* ordered GeSn₀.₅Si₁.₅N₄ in Cm, No. 8: PW91 (remark: doubtful: it includes the strain energy of another functional's geometry) mixing energy relative to GeSi₂N₄ and GeSn₂N₄ in the R3m structure 111.7 meV/atom